DFT results

Compound & Symmetry & Case & Theory & Remark & Result \\
\hline
Rb2TiF5 & P4/mmm & - & GAM & - & N(E) within ~0.4 eV of EF 0.351 states/eV per atom; spin polarisation of the electronic states near the Fermi level 99.95 %; maximum local spin moment 0.924 μ_B \\
Fe13Co3 intermetallic & P4/mmm & neutral Vac_Co center (site 3 of 3), 32-atom cell & DFT-PBEsol & - & N(E) within ~0.4 eV of EF 0.890 states/eV per atom; spin polarisation of the electronic states near the Fermi level 14.64 %; net magnetic moment of the simulation cell (spin only) 69.39 μ_B; maximum local spin moment 2.544 μ_B \\
Hf4S5Se2Te & Cm & - & rVV10 & doubtful: the average over energy may be far from the value at the Fermi level itself, and can even change the other way & N(E) within ~0.4 eV of EF 0.156 states/eV per atom \\
scandium nickel germanide ScNi2Ge3 & Fmmm & Pt_Ni center (5-fold site), 1 in 8 & DFT (r2SCAN) & - & N(E) within ~0.4 eV of EF 0.483 states/eV per atom \\
Ta3Pt5 & Cmmm & - & r2SCAN+rVV10+SOC & - & N(E) within ~0.4 eV of EF 0.627 states/eV per atom \\
Ti3HfCN3 & Pm-3m & Zr_Hf center, 1 in 4 & mBEEF & - & N(E) within ~0.4 eV of EF 0.373 states/eV per atom \\
Ag6Cu intermetallic & I4/mmm & - & SOGGA11 & - & N(E) within ~0.4 eV of EF 0.275 states/eV per atom \\
manganese rhodium cobalt germanide MnRhCoGe & F-43m & Ga_Co center, 12.5% Ga & MS1 & - & N(E) within ~0.4 eV of EF 0.316 states/eV per atom; spin polarisation of the electronic states near the Fermi level 57.84 %; net magnetic moment of the simulation cell (spin only) 40.01 μ_B; maximum local spin moment 3.554 μ_B \\
K2TiNbO6 & P4mm & Mn substituting for Ti, 1 in 4 & r2SCAN-L & - & N(E) within ~0.4 eV of EF 0.201 states/eV per atom; spin polarisation of the electronic states near the Fermi level -17.69 %; net magnetic moment of the simulation cell (spin only) 2.533 μ_B; maximum local spin moment 0.736 μ_B \\
WGe2 & I4/mmm & - & optB88-vdW & - & N(E) within ~0.4 eV of EF 0.268 states/eV per atom \\
hafnium tantalum carbide HfTa3C4 & Cmmm & neutral Vac_C center (next to 1 Hf and 5 Ta), 32-atom cell & r2SCAN+D3(BJ)-ATM & - & N(E) within ~0.4 eV of EF 0.264 states/eV per atom \\
Ca2Pt4ZnSn3 & P-4m2 & neutral Sn vacancy (4-fold site), 30-atom cell & SG4 & - & N(E) within ~0.4 eV of EF 0.504 states/eV per atom \\
V7Ni intermetallic & I4/mmm & Co_Ni center, 1 in 4 & hybrid DFT (HSE06) & - & N(E) within ~0.4 eV of EF 0.723 states/eV per atom \\
strontium copper oxide SrCu2O3 & Cmmm & Ti_Sr center, 1 in 6 & DFT (r2SCAN) & doubtful: the cells may be in different spin or electronic states, so their differences needn't come from the stated change & N(E) within ~0.4 eV of EF 0.182 states/eV per atom; net magnetic moment of the simulation cell (spin only) 4 μ_B \\
PtTe & R-3m & Ir substituting for Pt, 1 in 14 & DFT (r2SCAN) & - & N(E) within ~0.4 eV of EF 0.447 states/eV per atom \\
ZrCr2Al4 intermetallic & I4/mmm & - & WC & doubtful: the cells may differ in a second way, such as a distortion that only some of them made, so their differences needn't come from the stated change & N(E) within ~0.4 eV of EF 0.740 states/eV per atom \\